Computed values

- (100)-oriented WAlO$_{4}$ surface in Cmmm, film thickness 9.5 Å: r²SCAN average DOS within approximately ±0.2 eV of the Fermi level 0.294 states/eV per atom
- Mn$_{2}$CoZn in F$\bar{4}$3m: TASK average DOS within approximately ±0.2 eV of the Fermi level 0.792 states/eV per atom, avg. Fermi velocity v$_{F}$ 3.170 10⁵ m/s, spin polarization near the Fermi level -59.47 %, largest atomic spin magnetic moment 3.689 Bohr magnetons
- Hf$_{3}$ZrSe$_{6}$Te$_{2}$ in Cm, sheet, 2-layer: rVV10 average DOS within approximately ±0.2 eV of the Fermi level 0.128 states/eV per atom
- VRuO$_{3}$ in P$\bar{1}$: PBEsol average DOS within approximately ±0.2 eV of the Fermi level 0.506 states/eV per atom, spin polarization near the Fermi level 31.12 %, largest atomic spin magnetic moment 0.904 Bohr magnetons
- ScPtGaAl in Cmc2$_{1}$: HSE06 average DOS within approximately ±0.2 eV of the Fermi level 0.283 states/eV per atom
- Sn5As4P in I4/mmm: BEEF-vdW (remark: doubtful) average DOS within approximately ±0.2 eV of the Fermi level 0.418 states/eV per atom
- (10$\bar{1}$0)-oriented Mg$_{3}$Y$_{2}$Au$_{4}$ surface in P$\bar{3}$m1, film thickness 16.4 Å: PBEsol (remark: doubtful: the cells may differ in a second way, such as a distortion that only some of them made, so their differences needn't come from the stated change) average DOS within approximately ±0.2 eV of the Fermi level 0.505 states/eV per atom
- (100)-oriented Sn$_{5}$Se$_{5}$S surface in C2/m, film thickness 12.2 Å: PBEsol average DOS within approximately ±0.2 eV of the Fermi level 0.576 states/eV per atom
- (10$\bar{1}$0)-oriented Mg$_{4}$Au$_{3}$In surface in R$\bar{3}$m, film thickness 6.8 Å: HISS (remark: doubtful: the cells may differ in a second way, such as a distortion that only some of them made, so their differences needn't come from the stated change) average DOS within approximately ±0.2 eV of the Fermi level 0.305 states/eV per atom
- (10$\bar{1}$1)-oriented BaCa$_{2}$Mg$_{2}$Sn$_{2}$ surface in R$\bar{3}$m, film thickness 13.0 Å: mBEEF average DOS within approximately ±0.2 eV of the Fermi level 0.480 states/eV per atom
- (100)-oriented V$_{3}$Mo$_{4}$ surface in I4/mmm, film thickness 4.6 Å: PBEsol average DOS within approximately ±0.2 eV of the Fermi level 1.229 states/eV per atom
- GdPdBi, (110) film, thickness ≈ 12 Å: PBEsol average DOS within approximately ±0.2 eV of the Fermi level 0.498 states/eV per atom, spin polarization near the Fermi level -65.25 %, largest atomic spin magnetic moment 6.938 Bohr magnetons
- (100)-oriented BaInGa$_{2}$Ge surface in C2, film thickness 4.8 Å: PBEsol (remark: doubtful) average DOS within approximately ±0.2 eV of the Fermi level 0.895 states/eV per atom
- Co$_{3}$PtNi$_{2}$, (100) film, ~11 Å thick, indexed on the ordered crystal's axes: HISS average DOS within approximately ±0.2 eV of the Fermi level 0.297 states/eV per atom, spin polarization near the Fermi level -22.26 %, largest atomic spin magnetic moment 2.233 Bohr magnetons
- (010)-oriented CoCu$_{3}$ surface in C2/m, film thickness 4.9 Å: HISS average DOS within approximately ±0.2 eV of the Fermi level 0.330 states/eV per atom, largest atomic spin magnetic moment 1.975 Bohr magnetons
- TiS$_{2}$ in P6$_{3}$mc, sheet, 3-layer: LDA average DOS within approximately ±0.2 eV of the Fermi level 0.207 states/eV per atom
- (110)-oriented MnAgAl$_{2}$ surface in P4/mmm, film thickness 9.8 Å: PBEsol (remark: doubtful) average DOS within approximately ±0.2 eV of the Fermi level 0.424 states/eV per atom, spin polarization near the Fermi level -14.02 %
- Ni4Cu in I4/m, (110) surface, 7.8 Å film: HSE06 (remark: doubtful: the cells may be in different spin or electronic states, so their differences needn't come from the stated change) average DOS within approximately ±0.2 eV of the Fermi level 0.254 states/eV per atom, spin polarization near the Fermi level 2.09 %, largest atomic spin magnetic moment 1.014 Bohr magnetons
- Be$_{2}$Hf in P6/mmm: SCAN+rVV10 average DOS within approximately ±0.2 eV of the Fermi level 0.511 states/eV per atom, avg. Fermi velocity v$_{F}$ 5.090 10⁵ m/s
- VCu$_{2}$ in I4/mmm: MS-PBEl average DOS within approximately ±0.2 eV of the Fermi level 0.814 states/eV per atom, avg. Fermi velocity v$_{F}$ 4.133 10⁵ m/s
- (110)-oriented Pt$_{2}$ZnSi$_{2}$ surface in C2/m, film thickness 12.4 Å: r²SCAN average DOS within approximately ±0.2 eV of the Fermi level 0.243 states/eV per atom
- (100)-oriented La$_{3}$Si$_{2}$C$_{2}$ surface in I4/mmm, film thickness 9.5 Å: HSE06 average DOS within approximately ±0.2 eV of the Fermi level 0.591 states/eV per atom
- (101)-oriented La$_{2}$Rh$_{2}$Pd surface in P4/mbm, film thickness 5.1 Å: HSE06 average DOS within approximately ±0.2 eV of the Fermi level 0.390 states/eV per atom
- HfTiTe4 in P2/m: r²SCAN+D3(BJ) average DOS within approximately ±0.2 eV of the Fermi level 0.323 states/eV per atom
- (100)-oriented CaAuZn$_{3}$ surface in I4mm, film thickness 8.1 Å: r²SCAN+SOC average DOS within approximately ±0.2 eV of the Fermi level 0.447 states/eV per atom
- (100)-oriented SrMg$_{2}$Rh$_{2}$ surface in P4/mbm, film thickness 7.8 Å: HISS average DOS within approximately ±0.2 eV of the Fermi level 0.389 states/eV per atom
- Zr$_{5}$Zn$_{4}$Ga in P4/mmm: PBEsol average DOS within approximately ±0.2 eV of the Fermi level 0.654 states/eV per atom
- Y8Ti, (100) film, about 10 Å thick ({110} on the underlying cubic axes), with Sc for the outermost Y: PBEsol average DOS within approximately ±0.2 eV of the Fermi level 2.053 states/eV per atom
- (110)-oriented Ni$_{5}$CuAl$_{4}$ surface in P4/mmm, film thickness 4.1 Å: PBEsol average DOS within approximately ±0.2 eV of the Fermi level 0.633 states/eV per atom
- (11$\bar{2}$0)-oriented Zr$_{4}$SnC$_{2}$Sb surface in P$\bar{6}$m2, film thickness 6.7 Å: LDA average DOS within approximately ±0.2 eV of the Fermi level 0.628 states/eV per atom
- TaWMo, (100) film, roughly 13 Å in thickness, outermost Mo sites occupied by Nb: PBEsol average DOS within approximately ±0.2 eV of the Fermi level 0.741 states/eV per atom
- TaPd in P4/mmm, (110) surface, 7.9 Å film: r²SCAN average DOS within approximately ±0.2 eV of the Fermi level 1.109 states/eV per atom